DFT results

KTaBr3Cl3 in R3m
functional: r²SCAN+rVV10
in-plane (ab) hole effective mass: 1.3 mₑ
hole mass parallel to the c-axis: 3.5 mₑ

Ac3CuGa2O9 in P-3m1
functional: r2SCAN meta-GGA
in-plane (ab) hole effective mass: 1.1 mₑ
hole mass parallel to the c-axis: 11 mₑ